DFT results

reaction Pt(MeCp)(CH3)3* → Pt(MeCp)(CH3)2* + CH3* on Si-terminated PtSi(011) (axes b < a < c) by r2SCAN+rVV10//rev-vdW-DF2 (remark: this method puts whole depositions too far uphill) -> surface reaction energy ΔE, each adsorbate in its own cell -3.25 eV
reaction Ru(C2H5)Cp(CO)2(g) + 7 NH3(g) → Ru(s) + 7 HCN(g) + 2 CO(g) + 12 H2(g) by optB88-vdW//rev-vdW-DF2 (remark: this method missed its lab check, putting depositions too far uphill) -> reaction energy without zero-point or thermal corrections 15.99 eV, Gibbs free energy change at 200 °C for gaseous reactants and products each at 1 bar 4.81 eV, Gibbs free energy change at 300 °C for gaseous reactants and products each at 1 bar 3.07 eV, Gibbs free energy change at 400 °C for gaseous reactants and products each at 1 bar 1.31 eV
monoclinic HfO2 in P2_1/c, #14, Ti-vacancy pair (TiHf–VO), charge -2, spin 1, on the O site with 4 Hf at a mean 2.20 Å, about C1 symmetry, nucleus: Hf with 7 O at 2.07 to 2.26 Å, 3.39 Å from the atom with the most spin by DD-PBE0 on HSE06 geometries -> net unpaired spin inside the atomic Voronoi polyhedron 0.011 electrons
HI_ad on the NiAl(110) facet terminated by both Al and Ni and already bearing O adatoms at an areal density of 10.7 nm⁻², A = 0.94 nm² by RPBE//rev-vdW-DF2 (remark: the same calculation in rev-vdW-DF2 missed its lab check on clean surfaces; the surface itself rearranges; an adsorbed state may be short-lived) -> binding energy to the surface (negative if bound) 0.25 eV
fluorinated α-Al2O3(1-102), with 8.2 terminal F and 8.2 bridging F per nm² by r2SCAN on r2SCAN+rVV10 geometries (remark: the surface is metastable, as it has a lower form) -> high-frequency dielectric constant along the surface normal at the centre of a thin slab 3.1
amorphous In-Ga-Zn oxide (In:Ga:Zn = 1:4:1), Ga atom (bonded to 4 O; 3.77 Å from the defect) (the higher in shift of 2 such) at an O vacancy holding one H (charge -1; as H on metal; the missing O was bonded to 1 In and 2 Ga; nearest metals Ga at 1.4 Å, In at 1.9 Å, Ga at 2.1 Å, In at 3.4 Å and Ga at 3.5 Å) by r2SCAN (remark: not checked against measurements; a learned potential made the glass; metals trap two of the electrons, and in HSE06 such forms are almost never as stable as charge +1; without the cell's charged background, about 0.2 eV higher per unit of positive charge; with the core hole its sign may differ) -> initial-state chemical shift of the Ga 1s binding energy from its mean in the defect-free film 0.25 eV, Ga 1s binding energy shift without final-state effects, relative to the same atom in the absence of the defect 0.04 eV
amorphous SiO2 bearing 4.1 silicon-bound CH3 groups per square nanometer, F atom (bonded to Si of the surface) of reacted ClF3 (split into ClF (with no bond to the surface), CH3F (with CH3 from the slab, with no bond to the surface) and F (on Si)), 0.69 nm⁻² coverage by r2SCAN+rVV10 (remark: one small patch, and a learned potential made the glass; other products may be lower) -> F–Si bond length to the surface 1.58 angstrom, vertical distance above the highest heavy atom of the adsorbate-free surface 0.1 angstrom
gas-phase dissociative ionization e⁻ + HfPhCl3 → HfPhCl2⁺ (rearranged) + Cl + 2 e⁻ by ωB97M-V//ωB97X-D3(BJ) (remark: not checked against measurements) -> E_th (thermochemical, 0 K) 12.02 eV